Simulation summary

Li2MgCr3(SO4)6 (P1) was studied in r2SCAN+U, where its calculated minimum direct band gap equals 0.36 eV.
Cu2ZnSiSeS3 (Cm) was studied in HSE06, where its calculated minimum direct band gap equals 2.28 eV and its calculated electronic band gap E_g with SOC included equals 2.28 eV.
Within HSE06, Fr2Li2SiO4 (P-1) is found to have a calculated minimum direct band gap of 4.81 eV, a calculated electronic band gap E_g with SOC included of 4.66 eV and a calculated direct gap E_g,dir with spin-orbit coupling included of 4.79 eV.
Within HSE06, Li2PaSe3 (Immm) is found to have a calculated minimum direct band gap of 2.01 eV.
Zn2WMoN4 (P-6m2) was studied in HSE06, where its calculated minimum direct band gap equals 2.31 eV, its calculated electronic band gap E_g with SOC included equals 0.89 eV and its calculated direct gap E_g,dir with spin-orbit coupling included equals 2.28 eV.
Within HSE06, FeVSbO6 (P42nm) is found to have a calculated minimum direct band gap of 3.10 eV and a calculated electronic band gap E_g with SOC included of 3.09 eV.
Within HSE06, Li3TbEr2Se6 (C2/m) (remark: 4f levels left out) is found to have a calculated minimum direct band gap of 2.98 eV.
Within HSE06, LiZnI3 (P-1) is found to have a calculated minimum direct band gap of 4.33 eV, a calculated electronic band gap E_g with SOC included of 3.85 eV and a calculated direct gap E_g,dir with spin-orbit coupling included of 4.05 eV.
Within HSE06, Ca3GeN3 (R-3) is found to have a calculated minimum direct band gap of 1.67 eV and a calculated electronic band gap E_g with SOC included of 1.25 eV.
Within HSE06, Rb7Au3O2 (I4/mmm) is found to have a calculated minimum direct band gap of 1.27 eV, a calculated electronic band gap E_g with SOC included of 1.14 eV and a calculated direct gap E_g,dir with spin-orbit coupling included of 1.23 eV.
C13H13FN2OS (P-1) was studied in HSE06, where its calculated minimum direct band gap equals 3.58 eV and its calculated electronic band gap E_g with SOC included equals 3.53 eV.
Within HSE06, RbCe2O4 (Cmcm) is found to have a calculated minimum direct band gap of 0.37 eV.
Within r2SCAN+U, RaMnOsO6 (C2) is found to have a calculated minimum direct band gap of 0.44 eV and a calculated electronic band gap E_g with SOC included of 0.39 eV.
CsNaZnS2 (C2/c) was studied in HSE06, where its calculated minimum direct band gap equals 3.66 eV and its calculated electronic band gap E_g with SOC included equals 3.65 eV.
Within HSE06, Ba2Mn(BO3)2 (R-3m) is found to have a calculated minimum direct band gap of 5.06 eV.
Within r²SCAN, Ag3(PO4)2 (P21/c) is found to have a calculated minimum direct band gap of 0.27 eV.
Within HSE06, alumotantite (aluminum orthotantalate) is found to have a calculated minimum direct band gap of 5.04 eV, a calculated electronic band gap E_g with SOC included of 4.98 eV and a calculated direct gap E_g,dir with spin-orbit coupling included of 5.01 eV.
Within HSE06, BaMo2O5(SeO3)2 (Cmc21) is found to have a calculated minimum direct band gap of 3.93 eV and a calculated electronic band gap E_g with SOC included of 3.88 eV.
Sr3LaCr2O8 (Amm2) was studied in HSE06, where its calculated minimum direct band gap equals 1.98 eV.
Within HSE06, Ba3Fe2MoO9 (P-3m1) is found to have a calculated minimum direct band gap of 3.38 eV.
LaBiV2O8 (I-4m2) was studied in HSE06, where its calculated minimum direct band gap equals 4.70 eV, its calculated electronic band gap E_g with SOC included equals 4.07 eV and its calculated direct gap E_g,dir with spin-orbit coupling included equals 4.27 eV.
Within HSE06, YScSe3 (C2/m) is found to have a calculated minimum direct band gap of 2.20 eV and a calculated electronic band gap E_g with SOC included of 1.35 eV.
Within HSE06, C4H8N10O6 (P21/c) is found to have a calculated minimum direct band gap of 4.15 eV and a calculated electronic band gap E_g with SOC included of 4.15 eV.
Within HSE06, TiSnO4 (Cmmm) is found to have a calculated minimum direct band gap of 3.41 eV, a calculated electronic band gap E_g with SOC included of 3.41 eV and a calculated direct gap E_g,dir with spin-orbit coupling included of 3.41 eV.
samarium(III) selenite (P-1) was studied in HSE06 (remark: 4f levels left out), where its calculated minimum direct band gap equals 5.34 eV.
Within HSE06, Ba2Ni3O8 (C2/m) is found to have a calculated minimum direct band gap of 2.48 eV and a calculated electronic band gap E_g with SOC included of 2.23 eV.
Within GW (G0W0 from r2SCAN), HgGa4As4S (R3m) is found to have a calculated minimum direct band gap of 1.09 eV, a spectral weight of the quasiparticle peak at the VBM of 0.76, a renormalisation factor Z at the conduction-band minimum of 0.77, a calculated electronic band gap E_g with SOC included of 1.00 eV and a calculated direct gap E_g,dir with spin-orbit coupling included of 1.00 eV.
LiCuSe (Pnma) was studied in HSE06, where its calculated minimum direct band gap equals 1.74 eV and its calculated electronic band gap E_g with SOC included equals 1.71 eV.
Within HSE06, RbPu(AsO4)2 (P-1) is found to have a calculated minimum direct band gap of 2.76 eV.
barium zinc tantalum oxide (P-3m1) was studied in HSE06, where its calculated minimum direct band gap equals 5.16 eV, its calculated electronic band gap E_g with SOC included equals 4.92 eV and its calculated direct gap E_g,dir with spin-orbit coupling included equals 5.04 eV.
Within HSE06, MgV2O4 (P1) is found to have a calculated minimum direct band gap of 2.56 eV.
C9H12N4O (P21) was studied in HSE06, where its calculated minimum direct band gap equals 4.53 eV and its calculated electronic band gap E_g with SOC included equals 4.53 eV.